Simulation summary

compound & symmetry & case & theory & remark & result \\
\hline
W(NtBu)2(NMe2)2 adsorbed on Mo(110), with half a layer of O in threefold hollows (2×1) & - & undissociated, 0.55 molecules/nm² & rev-vdW-DF2 & - & shortest W(adsorbate)-O(surface) bond length 2.25 Å \\
atomic O adsorbed on hydroxylated hexagonal La2O3(0001), with 10.0 OH per nm² & - & areal density of adsorbates: 0.83 nm⁻² & r²SCAN+rVV10 & one of several forms of this termination; the surface is metastable, as it has a lower form; a bond of the surface opens & shortest O(adsorbate)-La(surface) bond length 2.23 Å \\
amorphous Ga2O3 (a-Ga2O3) & - & O atom (bonded to 4 Ga; 2.63 Å from the defect) at interstitial H (charge -1; as H on metal; nearest metals Ga at 1.6 Å, Ga at 2.1 Å, Ga at 2.8 Å, Ga at 2.8 Å and Ga at 3.5 Å) & HSE06 on r²SCAN geometries & such values missed their lab check; a learned potential made the glass; usually not the lowest form at this charge & electric quadrupole coupling constant C_Q of the O-17 nucleus 2.63 MHz \\
tetragonal perovskite barium titanate & - & point defect As_Ba & DD-RSH-CAM & the perfect host is probably unstable at 0 K; the carriers may be the host's own; a charge may not be stable; a further charge may be stable & maximum stable charge state, q_max 3 e \\
an isolated pair of neutral Hg atoms & - & lowest electronic state found, relative to the separate atoms & scalar-relativistic LDA & not checked against measurements & V(r = 1.6 Å) 31.89 eV; V(r = 1.8 Å) 13.38 eV; V(r = 2 Å) 5.381 eV; V(r = 2.2 Å) 1.978 eV; V(r = 2.4 Å) 0.570 eV; V(r = 2.6 Å) 0.017 eV \\
diamond cubic Si & Fd-3m & interstitial C next to interstitial H, charge 0, C1 symmetry, local vibrational mode: the highest of 7, mainly a stretch of C-H & RPBE at r²SCAN's lattice & - & harmonic frequency calculated in the 64-atom host supercell with one k-point 2889 1/cm \\
amorphous Al2O3 & - & one Kr atom, at one cell's bottleneck, in a ring of 5 Al and 5 O atoms, centred 1.26 Å from the nearest atom of the undisturbed glass, closest contact Kr to O 2.41 Å & r²SCAN on r²SCAN+rVV10 geometries & not checked against measurements; a learned potential made the glass; bonds of the glass change & permeation energy barrier ΔE_perm (top of the easiest pathway through the glass, with the free gas as zero) 6.48 eV; migration energy Em (deepest site to the peak of the lowest-barrier path across the glass) 4.44 eV \\
Si–I bond scission in SiI* to give Si* and I* on Ni/Si-terminated NiSi(111) & - & - & optB88-vdW//rev-vdW-DF2 & the same calculation in rev-vdW-DF2 missed its lab check & reaction barrier measured from the adsorbed reactant 0.34 eV \\
bare Mo(110) versus amorphous Si3N4 with 4.3 NH2 and 4.3 NH per nm² & - & initial uptake of Mo(CO)6 after the inhibitor (dimethylamino)trimethylsilane (100 Pa; a layer with a one-molecule gap in each cell wherever it stays), precursor at 10 Pa & transition-state theory on r²SCAN+rVV10 (no better than guessing on published processes) & this method missed its lab check on sticking probabilities; first steps on ideal surfaces, not a film's selectivity; one patch of a glass that a learned potential made; the slab has a lower form; this approach missed its lab check on selectivity; uptake on Mo(110) may be too high & orders of magnitude by which uptake on Mo(110) is faster than on Si3N4 at 150 °C 11.8; orders of magnitude by which uptake on Mo(110) is faster than on Si3N4 at 250 °C 10.3; orders of magnitude by which uptake on Mo(110) is faster than on Si3N4 at 350 °C 9.3 \\
Ti2GaC MAX phase & - & r2SCAN-optimized geometry & PBEsol + Boltzmann transport with a constant relaxation time & the same calculation in r2SCAN missed its lab check on Hall coefficients for a constant mean free path; the mean Hall coefficient's sign depends on the scattering that is assumed; so anisotropic that a polycrystal's value can lie far from the mean & ordinary Hall effect (OHE) coefficient in a weak a-axis magnetic field at 295 K (negative for electrons) -2.63 ×10⁻¹⁰ m³/C; initial slope dρ_H/dB of the ordinary Hall resistivity at 295 K for B ∥ c (negative if electron-like) 1.11 ×10⁻¹⁰ m³/C; direction-averaged initial slope dρ_H/dB of the ordinary Hall resistivity at 295 K (negative if electron-like) -1.39 ×10⁻¹⁰ m³/C \\
WF6 adsorbed on fluorinated monoclinic HfO2(-111), with 18.3 F per nm² & - & coverage 0.76 per nm², intact & r²SCAN+rVV10 & not checked against measurements; the surface is metastable, as it has a lower form; a bond of the surface opens & electronic adsorption energy ΔE_ads, exothermic negative -0.52 eV \\
ZrO2 in the tetragonal P42/nmc phase with 6.25% gallium and 6.25% vanadium substitution on the cation sublattice & - & zero pressure, one Zr28Ga2V2O64 SQS & GGA-PBEsol & not checked against measurements; the tetragonal cell is distorted, and is tetragonal only on average & mean electronic dielectric constant 5.56 \\